First-principles data

Q: What does r2SCAN meta-GGA give for the (101) surface of LaPd4Sn2 (I4/mcm) (5.8 Å film)?
A: The surface energy is 1.09 J/m².

Task: estimate the r2SCAN meta-GGA result for IrInO$_{4}$(001) (P2/c) (7.9 Å film).
Answer: surface energy 1.43 J/m²

Q: What does PET-OMAD-S (machine-learned potential) give for ordered Cd$_{0.2}$Zn$_{0.8}$S$_{0.4}$Te$_{0.6}$(11$\bar{2}$0) (R3m) (4.2 Å film)?
A: The surface energy is 0.25 J/m².

Task: estimate the vdW-DF2 result for TiRhPtZn(100) (I$\bar{4}$m2) (4.0 Å film) (remark: doubtful: it includes the strain energy of another functional's geometry).
Answer: surface energy 1.32 J/m²

Q: What does DFT (PBEsol) give for the (010) surface of YTaN2O (Pmc21) (12.2 Å film)?
A: The surface energy is 0.88 J/m².

Task: estimate the optB88-vdW result for the (11-20) surface of KIrS2 (P-3m1) (3.7 Å film) (remark: doubtful: it includes the strain energy of another functional's geometry).
Answer: surface energy 0.85 J/m²

Task: estimate the PBEsol+SOC result for TiNi$_{8}$(100) (I4/mmm) (3.7 Å film) (remark: doubtful: it includes the strain energy of another functional's geometry).
Answer: surface energy 2.77 J/m²

Q: What does HSE03 give for beta-tungsten(110) (11.6 Å film) (remark: doubtful: it includes the strain energy of another functional's geometry)?
A: The surface energy is 4.01 J/m².
Measurements on W (Im-3m) find a mean surface energy of 2.8 J/m² (solid-vapor surface).